crystal & system & method & remark & binding energy (positive if bound) relative to 2 separate atoms of interstitial F 6.6 Å into the In0.5Ga0.5As (Fermi level at the VBM of In0.5Ga0.5As) [eV] & binding energy (positive if bound) relative to 2 separate atoms of interstitial F 6.6 Å into the In0.5Ga0.5As (Fermi level at mid-gap of In0.5Ga0.5As) [eV] & binding energy (positive if bound) relative to 2 separate atoms of interstitial F 6.6 Å into the In0.5Ga0.5As (Fermi level at the CBM of In0.5Ga0.5As) [eV] \\
\hline
near-interface As vacancy complexed with 2 F atoms at Al2O3/cation-terminated In0.5Ga0.5As(001) & 2.0 Å into the In0.5Ga0.5As from interface 1, the upper cation-terminated (001) face of In0.5Ga0.5As against Al2O3 & r²SCAN & one site in one model; includes a wider rearrangement of the stack; not checked against measurements & 3.53 & 3.34 & 3.15 \\